Simulation summary

zinc-blende ZnSe (#216), Mg interstitial by DFT-r2SCAN => shortest Mg–Se bond length, q = +2 2.48 Å
orthorhombic GeSe, Mg atom occupying a Ge lattice site by r²SCAN+rVV10 => shortest Mg–Se bond length, q = 0 2.57 Å, Mg dopant offset from the lattice site at q = 0 0.47 Å, shortest Mg–Se bond length, q = -2 2.60 Å, Mg dopant offset from the lattice site at q = -2 0.52 Å
2H-WSe2 (#194), Mg atom occupying a W lattice site by DFT-HSE06 => shortest Mg–Se bond length, q = 0 2.59 Å, Mg dopant offset from the lattice site at q = 0 0.06 Å, shortest Mg–Se bond length, q = -1 2.60 Å, Mg dopant offset from the lattice site at q = -1 0.04 Å
As2Se3 (#12), Mg atom occupying an As lattice site, on the 4i site with 6 Se neighbours at a mean 2.68 Å by DFT-HSE06 => shortest Mg–Se bond length, q = +1 2.63 Å, Mg dopant offset from the lattice site at q = +1 0.36 Å, shortest Mg–Se bond length, q = -1 2.66 Å, Mg dopant offset from the lattice site at q = -1 0.12 Å
2H-MoSe2 (P63/mmc), interstitial Mg by r²SCAN+rVV10 => shortest Mg–Se bond length, q = +2 2.59 Å, shortest Mg–Se bond length, q = +1 2.58 Å, shortest Mg–Se bond length, q = 0 2.58 Å